Computed values

Sc2PTe2 (space group R-3m), sheet, 3 layers / r2SCAN+D3(BJ) / computed VBM–CBM gap: 0.00 eV
Mg2Hg4S2TeSe3 (space group P1) / HSE06 / computed VBM–CBM gap: 0.98 eV